Formula; Space group; Case; Method; Remark; Highest-frequency Γ mode without LO–TO splitting [cm-1]
Sc2CdGa; Fm-3m; on the lattice of Sc2ZnGa; HSE06; without LO-TO splitting; 250
tetragonal ScPdGa5; P4/mmm, tetragonal; -; PBEsol; without LO-TO splitting; 247
tetragonal MgPdGa; I4mm, tetragonal; -; MACE-MPA-0 (machine-learned potential); without LO-TO splitting; 263
CaF2-type platinum dialuminide; -; -1.2% uniaxial strain along [111]; rev-vdW-DF2; without LO-TO splitting; 293
rhombohedral Cs2SnHgCl6; R-3, rhombohedral; on the lattice of Cs2SnHgBr6; PBEsol; "doubtful; without LO-TO splitting"; 174
monoclinic CuF3 (copper(III) fluoride); C2/m, monoclinic; -1.6% biaxial strain in the (001) plane; r²SCAN+D3(BJ); without LO-TO splitting; 526
cubic MnAl (manganese aluminum); Pm-3m, cubic; +1.6% biaxial strain in the (110) plane, other dimensions held; MACE-MPA-0 (machine-learned potential); without LO-TO splitting; 262
monoclinic Y4ZrScZn6; C2/m, monoclinic; -; r²SCAN; without LO-TO splitting; 191
tetragonal Ti5Co; P4/mmm, tetragonal; -; r²SCAN; without LO-TO splitting; 298
orthorhombic Pb2SeTe; Pmm2, orthorhombic; +2.4% uniaxial strain along [010], other dimensions held; PBEsol; without LO-TO splitting; 83
hexagonal Ba2Ir; P6_3mc, hexagonal; -; PBEsol; without LO-TO splitting; 109
Rb3NbSe4; I-43m; -; PET-OMat-S (machine-learned potential); without LO-TO splitting; 298
orthorhombic PtAu5; Cmmm, orthorhombic; -2.4% biaxial strain in the (100) plane; SevenNet-l3i5 (machine-learned potential); without LO-TO splitting; 133
tetragonal YGaP2; P-4m2, tetragonal; -; PET-MAD-S 1.6 (machine-learned potential); without LO-TO splitting; 348
orthorhombic Sc2Se2Te; Immm, orthorhombic; -; PBEsol; without LO-TO splitting; 253
tetragonal SnPb2CGe2; I-4m2, tetragonal; +3.6% shear strain between [001] and [110]; PBEsol; without LO-TO splitting; 407